Calculated properties

cubic manganese(II) telluride in Fm-3m, +0.5% (111) biaxial strain
functional: r2SCAN
remark: not the ground state; doubtful: it includes the strain energy of another functional's geometry
energy relative to the unstrained cell: -6.110 meV/atom

wurtzite ZnSe in P63mc, +2% biaxial strain in the (0001) plane
functional: vdW-DF-cx
energy relative to the unstrained cell: 6.505 meV/atom
mean in-plane stress, positive in tension: 2.233 GPa